First-principles data

| Crystal | System | Functional | Remark | ⁹¹Zr Fermi contact term A_iso [MHz] |
|---|---|---|---|---|
| monoclinic ZrO2 | chlorine-for-oxygen substitution complexed with a lanthanum-for-zirconium substitution, charge -1, spin 1/2, on the O site with 3 Zr at a mean 2.09 Å, about C1 symmetry, nucleus: Zr with 6 O at 2.05 to 2.30 Å and 1 Cl at 2.49 Å, with the most spin | PBEsol on HSE06 geometries | hardly checked against measurements for such a metal; much of the isotropic part may be the PAW potential's error; the isotropic part is numerically unsure by about 3 MHz; the orbital term is left out, and may be large; the isotropic part lacks core polarization | 35.8 |